DFT results

formula; case; method; remark; decades of uptake selectivity, TiN(100) over SiO2, at 150 °C; decades of uptake selectivity, TiN(100) over SiO2, at 250 °C
pristine TiN(100) against an amorphous SiO2 surface carrying 4.1 OH groups per nm²; "initial uptake of tetrakis(dimethylamido)molybdenum after the inhibitor (dimethylamino)trimethylsilane (100 Pa; a full layer wherever it stays), gas-phase precursor at a pressure of 10 Pa"; transition-state theory on r2SCAN+rVV10 (no better than guessing on published processes); "this method missed its lab check on sticking probabilities; first steps on ideal surfaces, not a film's selectivity; one patch of a glass that a learned potential made; the slab has a lower form; this approach missed its lab check on selectivity; uptake on SiO2 is rough; uptake on TiN(100) may be too high"; 32.8; 28.2